Simulation summary

formula & space group & case & theory & remark & result \\
\hline
Mo2STe3 & P3m1 & +2% biaxial strain in the (0001) plane, other dimensions held & rev-vdW-DF2 & doubtful & energy relative to the unstrained cell 9.453 meV/atom \\
rhombohedral ordered Sn0.1Ge0.2Si0.7 & R3m, No. 160 & +2.25% biaxial strain in the (0001) plane & PET-MAD-S 1.6 (machine-learned potential) & - & energy relative to the unstrained cell 11.15 meV/atom; mean in-plane stress, positive in tension 3.531 GPa \\
hexagonal V3Ga3N8 & P-6, No. 174 & +1.5% uniaxial strain along [0001] & PBEsol & - & energy relative to the unstrained cell 1.924 meV/atom; uniaxial stress, positive in tension 3.389 GPa \\
rhombohedral ordered Ga0.5Al1.5O3 & R3, No. 146 & +1.8% shear strain between [11-20] and [0001] & MACE-MPA-0 (machine-learned potential) & - & energy relative to the unstrained cell 1.063 meV/atom; shear stress 2.095 GPa \\